crystal, symmetry, case, method, result
Sc2Zr2FeRuCo2, I4mm, -, optB88-vdW, density of electronic states g(E) within roughly 0.2 eV on either side of the Fermi level 0.426 states/eV per atom
LaScPt2Zn, I-4m2, "biaxial ε_∥ = -3%, (001) plane", HSEsol, density of electronic states g(E) within roughly 0.2 eV on either side of the Fermi level 0.457 states/eV per atom; E_strain 17.87 meV/atom; mean in-plane stress (negative in compression) -5.176 GPa
Al2Ga2N3As, P3m1, -, DFT (LDA), density of electronic states g(E) within roughly 0.2 eV on either side of the Fermi level 0.134 states/eV per atom
RuPt4, I4/m, -, DFT-PBEsol, density of electronic states g(E) within roughly 0.2 eV on either side of the Fermi level 1.338 states/eV per atom; G_H 122.6 GPa; modulus of elasticity (Hill average) 323.8 GPa; C11 445.7 GPa; C12 219.1 GPa; C13 238.1 GPa
Ti4GaSi, I422, -, MS2, density of electronic states g(E) within roughly 0.2 eV on either side of the Fermi level 0.808 states/eV per atom
Zr3SiSe, Cmcm, "+2.4% biaxial strain in the (001) plane, other dimensions held", HISS, density of electronic states g(E) within roughly 0.2 eV on either side of the Fermi level 0.271 states/eV per atom; E_strain 18.46 meV/atom; mean in-plane stress (negative in compression) 5.637 GPa
TiZr2Si2, P4/mbm, -, SOGGA11, density of electronic states g(E) within roughly 0.2 eV on either side of the Fermi level 1.056 states/eV per atom
YWO4, Cmmm, on the lattice of ScWO4, mBEEF, density of electronic states g(E) within roughly 0.2 eV on either side of the Fermi level 0.256 states/eV per atom
BaLaCu4, P6/mmm, keeping the BaLaZn4 lattice, rev-vdW-DF2, density of electronic states g(E) within roughly 0.2 eV on either side of the Fermi level 0.597 states/eV per atom
TaMoRu3Ag3, P-6m2, keeping the TaMoRu3Pt3 lattice, OFR2, density of electronic states g(E) within roughly 0.2 eV on either side of the Fermi level 0.796 states/eV per atom
MgLaCu2, Fm-3m, "biaxial ε_∥ = +3.6%, (111) plane", DFT-PBEsol, density of electronic states g(E) within roughly 0.2 eV on either side of the Fermi level 0.738 states/eV per atom; mean Fermi speed 4.082 10⁵ m/s; mean in-plane stress (negative in compression) 3.037 GPa
LuCuSi, P63mc, -, DFT-PBEsol, density of electronic states g(E) within roughly 0.2 eV on either side of the Fermi level 0.194 states/eV per atom; G_H 73.69 GPa; modulus of elasticity (Hill average) 181.0 GPa; C11 234.0 GPa; C12 73.42 GPa; C13 75.52 GPa
BaN2, I4/mmm, -, DFT-HSE06, density of electronic states g(E) within roughly 0.2 eV on either side of the Fermi level 0.442 states/eV per atom; mean Fermi speed 6.644 10⁵ m/s
Nb3Au, P4/mmm, -, MS-PBEl, density of electronic states g(E) within roughly 0.2 eV on either side of the Fermi level 0.931 states/eV per atom; mean Fermi speed 3.630 10⁵ m/s
Hf3Pb, Pm-3m, -, r²SCAN+SOC, density of electronic states g(E) within roughly 0.2 eV on either side of the Fermi level 0.854 states/eV per atom
Hf2WTiSi4, Pmm2, keeping the Nb2WTiSi4 lattice, rVV10, density of electronic states g(E) within roughly 0.2 eV on either side of the Fermi level 0.700 states/eV per atom